DFT results

According to r2SCAN on HSE06 geometries, a Ga vacancy paired with F at the O position (VGa–FO) in beta-gallia (charge -1, spin 1/2, on the Ga site with 4 O at a mean 1.84 Å and the O site with 3 Ga at a mean 1.91 Å, about Cs symmetry, nucleus: Ga with 6 O at 1.91 to 2.09 Å, 1.97 Å from the atom with the most spin, mean of 2 alike) has a ⁶⁹Ga nuclear quadrupole coupling eQV_zz/h of 11.1 MHz and a ∫(ρ↑ − ρ↓) dV over the atom's Voronoi cell of -0.007 electrons.